DFT results

* ordered PbGe0.5Si3.5 (space group Imm2): PBEsol (remark: without LO-TO splitting) highest zone-center phonon 455 cm⁻¹
* YCu2Ge2 (space group I4/mmm): PBEsol density of states within about 0.2 eV of the Fermi level 0.228 states/eV per atom, Drude plasma energy (mean over directions) 4.916 eV, Drude plasma energy (in the basal plane) 4.929 eV, Drude plasma energy (along c) 4.889 eV, resistivity times mean free path, ρλ (mean over directions) 16.68 10⁻¹⁶ Ω m², resistivity times mean free path, ρλ (in the basal plane) 17.81 10⁻¹⁶ Ω m²
* VRh7 (space group Fm-3m): HSE06 theoretical band gap 0.0 eV
* Pb3O4 (space group Pbam), (100)-plane biaxial strain: +0.75%: PBEsol energy relative to the unstrained cell 0.814 meV/atom, mean in-plane stress, positive in tension 1.030 GPa